Simulation summary

| compound | system | expt. | functional | remark | result |
|---|---|---|---|---|---|
| dissociation of adsorbed CH3O into adsorbed HCHO and H on the Al/Rh-terminated RhAl(110) surface | - | - | r²SCAN+rVV10//rev-vdW-DF2 | the same calculation in rev-vdW-DF2 missed its lab check | intrinsic activation energy of the surface step, from the adsorbed reactant 0.94 eV |
| rupture of the Si–O linkage of Si(OH)3-OSiH3 (a molecular model of SiO2) on attack by HF together with H3PO4 in water | 3 extra explicit H2O, [preassociated etchant] = 1 M, associative mechanism | - | r²SCAN-D4/SMD//B3LYP-D4 | this method missed its lab check; in ωB97M-V/SMD it lies below a neighboring minimum, so is no barrier from that side | relative free energy of the second transition structure (H transfer) at 25 °C, with the sum of the isolated reactants set to zero 26.5 kJ mol⁻¹; Gibbs free energy of TS3 (Si-O bond cleavage) relative to the separated reactants at 25 °C 33.7 kJ mol⁻¹ |
| monoclinic HfO2 | defect pair of C incorporated on the O sublattice and Ti incorporated on the Hf sublattice (CO–TiHf), charge +2, at a 3-fold site of O, C1 symmetry, local vibrational mode: the only one | - | HSE06 at r²SCAN's lattice | its lab check passed, but had no case like this | harmonic wavenumber 957 cm⁻¹ |
| amorphous InGaZnO4 of low density (5.53 g/cm³) | O atom (bonded to 2 In and 1 Zn; to 3 In without the defect; 2.87 Å from the defect) at an O vacancy holding one H (charge -1; as H on metal; the missing O was bonded to 3 In and 1 Ga; nearest metals Ga at 1.9 Å, In at 2.6 Å, In at 2.7 Å, In at 3.1 Å and Ga at 3.2 Å) | - | r2SCAN | such values missed their lab check; a learned potential made the glass; metals trap two of the electrons, and in HSE06 such forms are almost never as stable as charge +1; includes a lasting rearrangement of the glass | oxygen-17 quadrupolar coupling C_Q 2.73 MHz; electric field gradient asymmetry parameter 0.80 |
| hydroxyl-terminated hexagonal La2O3(0001) with a surface OH density of 10.0 nm⁻² | Cl atom (in Cl3Hf; bonded to Hf, and to La of the surface; accepting 2 H bonds from O; one of 2 alike) of the adsorbed product of the step O-H* + HfCl4 → O-HfCl3* + HCl, adsorbate coverage of 0.83 per nm² | - | r²SCAN on r²SCAN+rVV10 geometries | one of several forms of this termination; the surface is metastable, as it has a lower form; the product may have lower forms; a little less sure, as it converged slowly | net Bader charge of the core-ionized chlorine atom, core-hole charge included 0.03 e; Bader electrons gained by the adsorbate upon core-hole creation (overestimates the charge transfer) 0.20 |
| OH-terminated amorphous SiO2 (4.1 OH nm⁻²) | tetrakis(dimethylamido)zirconium adsorbed on a full inhibitor layer of bis(dimethylamino)dimethylsilane (bound by SiMe2(NMe2)2 + H* → SiC4H12N* + C2H7N; 2.1 per nm²), 1.45 nm² supercell | - | transition-state theory on optB88-vdW//r²SCAN+rVV10 | not checked against measurements; one patch of a glass that a learned potential made; the slab has a lower form; with estimated vibrations | log10 of the molecular desorption rate constant in s⁻¹ at 150 °C 8.4; log10 of the molecular desorption rate constant in s⁻¹ at 250 °C 10.4; log10 of the molecular desorption rate constant in s⁻¹ at 350 °C 11.8 |
| gas-phase dissociation nBu → C2H5 + C2H4 | parent molecule: butyl radical | - | PBE0-D3(BJ)//ωB97X-D3(BJ) | not checked against measurements | BDE at 0 K 1.08 eV |
| N dangling bond (backed by two Si) with S in place of the N near the interface of SiO2 on Si3N4 | 6.0 Å from interface 2 on the amorphous Si3N4 side | - | TASK | one site in one model; shallow levels aren't counted | charge state stable throughout the band gap of amorphous Si3N4 0.00 e |
| bare TiN(100) surface | reaction HfCp(NMe2)3 → C11H22HfN3* + H* (by C-H scission, with the H going to the surface's N; HfCp(NMe2)3 = (cyclopentadienyl)tris(dimethylamido)hafnium), A = 1.16 nm², P = 10 Pa | - | transition-state theory on optB88-vdW//r²SCAN+rVV10 | r2SCAN+rVV10 missed its lab check on sticking probabilities; crowded by its periodic images; with estimated vibrations | log10 of the rate constant from the adsorbed state in s⁻¹ at 250 °C 0.4 |
| amorphous Ga2O3 | O atom (bonded to 3 Ga; 2.80 Å from the defect) at an O vacancy (charge 0; the missing O was bonded to 3 Ga; nearest metals Ga at 1.5 Å, Ga at 1.7 Å, Ga at 2.2 Å, Ga at 3.3 Å and Ga at 3.5 Å) | - | LAK on r²SCAN geometries | such values missed their lab check; a learned potential made the glass | oxygen-17 quadrupolar coupling C_Q 5.41 MHz |
| gas-phase dissociative ionization e⁻ + GaH2Et → GaH2 + C2H5⁺ + 2 e⁻ | - | - | CCSD(T)//ωB97X-D3(BJ) | not checked against measurements | thermochemical threshold Eth(0 K) 11.14 eV |
| diamond cubic Si | substitutional Ca (CaSi) | - | G0W0@r²SCAN + r²SCAN relaxation energies | a charge may not be stable; not converged with the cell's size; not checked against measurements | E(+/2+) - E_VBM 0.04 eV; E(0/+) - E_VBM 0.61 eV; E(−/0) - E_VBM 0.75 eV; E(2−/−) - E_VBM 1.17 eV |
| BO* dissociation to B* and O* on the Co/Si-terminated CoSi(100) surface | - | - | optB88-vdW//rev-vdW-DF2 | not checked against measurements | reaction energy at infinite separation of the adsorbed species 1.38 eV |
| aqueous conversion of [Zn(C2H4NO2)2(H2O)2] (octahedral, singlet, ligand bound by 2 amine N and 2 carboxyl O) to [Zn(C2H4NO2)2] (tetrahedral, singlet, ligand bound by 2 amine N and 2 carboxyl O) | balanced by liquid water; ligand, in any protonation state: glycinate | - | r²SCAN-D4/SMD//B3LYP-D4 with no outer waters | not checked against measurements | ΔG°(25 °C) 0.0 kJ mol⁻¹ |
| gaseous SiH(NH2)2 | name: diamidohydridosilicon | - | ωB97M-V//ωB97X-D3(BJ) | - | positive-ion energy change on relaxing from the neutral's geometry -1.47 eV; energy change of the anion on relaxation from the neutral geometry -0.75 eV |
| interstitial O in amorphous Ga-Zn oxide (Ga:Zn = 1:1) | at a site where it rests at charge 0 as a peroxide ion, with O bonded to Zn at 1.99 Å, Ga at 2.01 Å, and O bonded to Ga at 1.89 Å | - | DD-PBE0 | a learned potential made the glass; not checked against measurements, and a related check on crystals missed; a single hole may be bound too weakly; one site in one model; includes a lasting rearrangement of the glass | E_CBM - E(−/0) 1.59 eV; E_CBM - E(2−/−) 2.10 eV; E(−/0) - E_VBM 2.59 eV; E(2−/−) - E_VBM 2.09 eV |
| amorphous InGaZnO_x (In/Ga/Zn molar ratio 1/3/2) | O atom (bonded to 2 Ga and 1 Zn; 3.53 Å from the defect) at interstitial H (charge +1; as a hydroxyl; nearest metals Ga at 2.4 Å, Zn at 2.5 Å, Ga at 2.9 Å, In at 3.0 Å and In at 3.0 Å) | - | HSE06 on r²SCAN geometries | such values missed their lab check; a learned potential made the glass | oxygen-17 quadrupolar coupling C_Q 6.17 MHz |
| reaction CBr2(g) + e⁻ → CBr⁺(g) + Br(g) + 2e⁻ | - | - | PBE0-D3(BJ)//ωB97X-D3(BJ) | - | thermochemical threshold Eth(0 K) 11.67 eV |
| clean (111) facet of Cu | reaction [C2H3O2]* + Ru(dmbd)(CO)3 → [C2H3O2]Ru(dmbd)(CO)2* + CO (Ru(dmbd)(CO)3 = tricarbonyl(2,3-dimethylbutadiene)ruthenium) at a full inhibitor layer of acetic acid (bound by AcOH → C2H3O2* + ½ H2; 6.7 per nm²), less one molecule per cell,, A = 1.48 nm², P = 10 Pa | - | transition-state theory on rev-vdW-DF2//r²SCAN+rVV10 | not checked against measurements; an unconfirmed saddle; with estimated vibrations | Arrhenius parameter Ea for the rate constant from the adsorbed state at 250 °C 2.04 eV; log10 of the rate constant from the adsorbed state in s⁻¹ at 250 °C -8.6; decadic logarithm of the reverse reaction rate constant, k in s⁻¹, at 250 °C 7.4; log10 of the reactive sticking coefficient at 250 °C -23.4 |
| N2H4(ads) → NH2NH(ads) + H(ads) on the Mo(321) surface | - | - | rev-vdW-DF2 | this method missed its lab check | intrinsic activation energy of the surface step, from the adsorbed reactant 0.60 eV; ETS relative to the gas-phase reactant -1.28 eV |
| [010](401) symmetrical tilt boundary in rutile-type TiO2 | - | - | PBEsol | from thin grains and few k-points, so it can be tenths of an eV off; the two grains' band edges are offset, which narrows the gap; may depend on the cell's size; a lower structure may exist; the boundary is a wide layer | topmost occupied level with respect to the bulk VBM -0.21 eV; lowest unoccupied level minus the bulk CBM 0.12 eV |
| CH3C(CH2)N(ads) → CH3C(CH)N(ads) + H(ads) on the Ni(111) surface | - | - | harmonic transition-state theory on r²SCAN+rVV10//rev-vdW-DF2 | the same calculation in rev-vdW-DF2 missed its lab check on barriers | log10(kf/s⁻¹) at 200 °C 9.7; log10(kf/s⁻¹) at 300 °C 10.3; log10(kf/s⁻¹) at 400 °C 10.8; lg(k_rev/s⁻¹) at 300 °C, site-normalised, unit coverages 8.6 |
| γ-CuTi-type ZrAg | - | a = 3.471, c = 6.603 Å (B11) | r2SCAN | - | cell length a 3.479 Å; lattice parameter c 6.611 Å |
| bare wurtzite ZnO(10-10) | etch step COF2(g) → COF (on 1 O and 1 Zn) + F (on 2 Zn) (COF2 breaking its C-F bond), 1.34 nm² cell | - | r²SCAN+rVV10 | the saddle covers only a later part of the step; charges from the smooth valence density | total Bader charge Q of the gas-derived atoms in the TS structure -0.24 e |
| an N dangling bond (backed by three Ga) near the interface of HfO2 on GaN(0001) | 1.2 Å into the GaN from interface 2, the N face, (000-1), of GaN against HfO2 | - | HSE06 | one site in one model | total spin moment in charge state 0 1 μB; distance from the N atom to its nearest bonded neighbor, Ga, in the 0 charge state 1.936 Å; net atomic charge on the N atom from IAO population analysis, charge state 0 -0.60 e; largest local magnetic moment by Hirshfeld analysis, on N, charge state 0 0.73 μB |
| gaseous Mo(CO)2(PH3) | name: dicarbonyl(phosphine)molybdenum | - | CCSD(T)//ωB97X-D3(BJ) | not checked against measurements; a ground state's spin is unsure | adiabatic ionisation energy 7.19 eV |
| gas-phase reaction [SiH2]2 → 2 SiH2 | - | - | a collision-limit estimate on ωB97M-V//PBE0-D3(BJ) | not checked against measurements | log10 of an upper bound on the high-pressure rate constant in s⁻¹ at 200 °C -8.7; log10 of an upper bound on the high-pressure rate constant in s⁻¹ at 300 °C -4.2; log10 of an upper bound on the high-pressure rate constant in s⁻¹ at 400 °C -1.1 |
| the gas-phase dissociation SnHEt3 → SnHEt2 + C2H5 | - | - | B2GP-PLYP-D3(BJ)//ωB97X-D3(BJ) | not checked against measurements | BDE at 0 K 2.72 eV |
| diamond-cubic Ge | substitutional Rh (RhGe), charge state -1 | - | PBEsol | rough, as its electronic state depends on the k-points; the host's gap nearly or wholly closes in this functional; the force constants are rough; sensitive to a small gap between the defect's levels | minimum principal value of the onsite force-constant tensor Φii of the rhodium atom 13.1 eV/Å²; intermediate principal value of the onsite force-constant tensor Φii of the rhodium atom 13.3 eV/Å²; Rh self-force constant along the stiffest principal axis 19.0 eV/Å² |
| hydroxylated (111) surface of bixbyite-type Y2O3 with a bridging OH coverage of 3.1 nm⁻² | surface Y atom (bonded to 6 O, and to Cl of the adsorbate; 1.6 Å below the adsorbate-free surface's top heavy atom) beside the adsorbed product of the step O-H* + HfCl4 → O-HfCl3* + HCl, adsorbate coverage of 0.52 per nm² | - | r²SCAN on r²SCAN+rVV10 geometries | the product may have lower forms | Q_Bader of Y (ground state) 2.17 e; net Bader charge of the core-ionized yttrium atom, core-hole charge included 2.48 e |
| H2O2 on clean NiSi(010) (Pnma setting, b the shortest axis) | coverage 0.89 per nm², reacted: split into 2 × OH (on Si), 1 O-O bond opened | - | r²SCAN+rVV10 | not checked against measurements; the thin slab distorts; the surface is metastable, as it has a lower form; other products may be lower | reactive adsorption energy relative to the gas-phase molecule (negative = exothermic) -6.76 eV |
| amorphous In-Zn mixed oxide with a molar In-to-Zn ratio of 1:3 | Zn atom (neighbours O at 1.95, 1.98 and 2.01 Å; H at 1.78 and 1.86 Å; nearest metal Zn at 2.94 Å; 1.78 Å from the defect) at an O vacancy holding two H (charge +1; as two H on metals; the missing O was bonded to 1 In and 3 Zn; nearest metals Zn at 1.9 Å, Zn at 2.1 Å, Zn at 2.2 Å, In at 2.4 Å and Zn at 3.0 Å) | - | LAK on r²SCAN geometries | a learned potential made the glass; the structure isn't a minimum in HSE06; this form is never the stable one in HSE06 | integrated s spin density within the atom's PAW sphere -0.007 electrons; atomic p spin population (PAW sphere) -0.008 electrons; d spin density integrated over the atom's PAW sphere 0.065 electrons |